Computed values

## quartz (silica) (P3221), Cu_i–Mg_Si center, charge state -1
DFT (r2SCAN) results
remark: such values missed their lab check
initial-state O 1s core-level shift (CLS) in binding energy vs. pristine bulk, mean over 2 atoms 1.4 Å from the defect centre: -2.01 eV
initial-state O 1s core-level binding energy shift relative to the pristine crystal for an atom 2.7 Å from the defect center: -3.12 eV
initial-state Si 2p core-level binding energy shift relative to the pristine crystal for an atom 2.7 Å from the defect center: -1.37 eV
initial-state Si 2p core-level binding energy shift relative to the pristine crystal for an atom 2.8 Å from the defect center: -1.37 eV
initial-state O 1s core-level binding energy shift relative to the pristine crystal for an atom 2.9 Å from the defect center: -3.13 eV
initial-state O 1s core-level binding energy shift relative to the pristine crystal for an atom 3.2 Å from the defect center: -0.91 eV

## bare m-ZrO2(-111) surface, Cl atom (bonded to Cl, and to Zr of the surface) of intact adsorbed Cl2, adsorbate coverage of 0.75 per nm²
r2SCAN on r2SCAN+rVV10 geometries results
remark: at best metastable, as a reacted form is lower; less sure, as electrons probably drifted into a level that the hole pulls down
Bader charge of Cl with the core hole (hole charge included): 0.28 e
ΔN_Bader of the adsorbate (core-hole state minus ground state, overestimates charge transfer): 0.53

## Ti2N (dititanium nitride) (P42/mnm), anti-rutile-type structure, in tension along [001], other stresses relaxed
DFT (PBEsol) results
Cauchy stress at 15% tensile strain: 36.0 GPa
Cauchy stress at 17.5% tensile strain: 38.4 GPa
Cauchy stress at 20% tensile strain: 40.2 GPa
Cauchy stress at 22.5% tensile strain: 41.4 GPa
Cauchy stress at 25% tensile strain: 42.1 GPa
Cauchy stress at 27.5% tensile strain: 42.4 GPa

## hydroxylated monoclinic HfO2(-111), with 2.3 terminal OH, 2.3 bridging OH and 2.3 H2O per nm², C atom (bonded to H, N and C; one of 2 alike) of intact adsorbed pyridine, coverage 0.76 per nm²
HSE06 ΔSCF on r2SCAN+rVV10 geometries results
remark: not checked against measurements
core-level C 1s binding-energy shift relative to C bonded to H, N and C in gaseous pyridine: -0.23 eV